Calculated properties

Within r2SCAN+rVV10, the reaction SiH2(g) + Cl* → SiH2Cl* (insertion in a surface bond) at a surface Ge atom next to Si on chlorine-covered silicon (001) 2×1 surface (2.36 nm² cell) is found to have a Si-Ge distance at the transition state (a bond that the reaction forms) of 2.92 Å, a Si-Cl distance at the transition state (a bond that the reaction forms) of 2.34 Å, a Ge-Cl distance at the transition state (a bond that the reaction breaks) of 2.32 Å and a lower bound on the transition state's imaginary frequency of 72 cm-1. The reaction SiH3Cl(g) → SiH2Cl* + H* (dissociative adsorption) at the two atoms of one dimer (bare Ge and bare Ge) on clean Ge(001)-2x1 (2.56 nm² cell) was studied in r2SCAN+rVV10, where its Si-Ge distance at the transition state (a bond that the reaction forms) equals 2.59 Å, its H-Ge distance at the transition state (a bond that the reaction forms) equals 1.68 Å, its Si-H distance at the transition state (a bond that the reaction breaks) equals 1.78 Å and its lower bound on the transition state's imaginary frequency equals 146 cm-1.